First-principles data

| Crystal | Space group | Method | Result |
|---|---|---|---|
| MoW2Ti2ScC6 | R3m | r²SCAN | phonon-limited resistivity at 300 K along the best direction in r2SCAN 82.70 μΩ cm; ratio of the highest to the lowest resistivity by direction in r2SCAN 13.83; phonon-limited resistivity at 77 K by Ziman's formula in r2SCAN 17.93 μΩ cm; rise of the phonon-limited resistivity with temperature at 300 K in r2SCAN 0.405 % per K; Drude lifetime of the electrons at 300 K in r2SCAN 6.8 fs; plasma energy in r2SCAN 2.45 eV |
| Zr3MgN4 | Pm-3m | r²SCAN | phonon-limited resistivity at 300 K along the best direction in r2SCAN 16.81 μΩ cm; ratio of the highest to the lowest resistivity by direction in r2SCAN 1.00; phonon-limited resistivity at 77 K by Ziman's formula 1.32 μΩ cm; rise of the phonon-limited resistivity with temperature at 300 K in r2SCAN 0.447 % per K; Drude lifetime of the electrons at 300 K in r2SCAN 7.3 fs; plasma energy in r2SCAN 6.32 eV |
| V2CH | P-3m1 | r²SCAN | phonon-limited resistivity at 300 K along the best direction in r2SCAN 9.96 μΩ cm; ratio of the highest to the lowest resistivity by direction in r2SCAN 1.35; phonon-limited resistivity at 77 K by Ziman's formula in r2SCAN 0.60 μΩ cm; rise of the phonon-limited resistivity with temperature at 300 K in r2SCAN 0.485 % per K; Drude lifetime of the electrons at 300 K in r2SCAN 16.2 fs; plasma energy in r2SCAN 5.01 eV |
| TiV3B4 | Pmm2 | r²SCAN | phonon-limited resistivity at 300 K along the best direction in r2SCAN 10.99 μΩ cm; ratio of the highest to the lowest resistivity by direction in r2SCAN 1.96; phonon-limited resistivity at 77 K by Ziman's formula in r2SCAN 0.56 μΩ cm; rise of the phonon-limited resistivity with temperature at 300 K in r2SCAN 0.497 % per K; Drude lifetime of the electrons at 300 K in r2SCAN 26.2 fs; plasma energy in r2SCAN 3.48 eV |
| Ag4Pd5Sm | Cmmm | r²SCAN | phonon-limited resistivity at 300 K along the best direction in r2SCAN 4.73 μΩ cm; ratio of the highest to the lowest resistivity by direction in r2SCAN 1.83; phonon-limited resistivity at 77 K by Ziman's formula in r2SCAN 1.15 μΩ cm; rise of the phonon-limited resistivity with temperature at 300 K in r2SCAN 0.350 % per K; Drude lifetime of the electrons at 300 K in r2SCAN 44.9 fs; plasma energy in r2SCAN 4.21 eV |
| BaCu9Au4 | I4/mcm | r²SCAN | phonon-limited resistivity at 300 K along the best direction in r2SCAN 10.85 μΩ cm; ratio of the highest to the lowest resistivity by direction in r2SCAN 1.27; phonon-limited resistivity at 77 K by Ziman's formula in r2SCAN 2.18 μΩ cm; rise of the phonon-limited resistivity with temperature at 300 K in r2SCAN 0.351 % per K; Drude lifetime of the electrons at 300 K in r2SCAN 21.6 fs; plasma energy in r2SCAN 4.41 eV |
| LuHfInN | P63mc | r²SCAN | phonon-limited resistivity at 300 K along the best direction in r2SCAN 10.44 μΩ cm; ratio of the highest to the lowest resistivity by direction in r2SCAN 15.08; phonon-limited resistivity at 77 K by Ziman's formula in r2SCAN 2.18 μΩ cm; rise of the phonon-limited resistivity with temperature at 300 K in r2SCAN 0.392 % per K; Drude lifetime of the electrons at 300 K in r2SCAN 20.4 fs; plasma energy in r2SCAN 3.98 eV |
| SnHg2Li8 | R-3m | r²SCAN | phonon-limited resistivity at 300 K along the best direction in r2SCAN 26.62 μΩ cm; product of density and phonon-limited resistivity at 300 K 149.6 μΩ cm g/cm³ |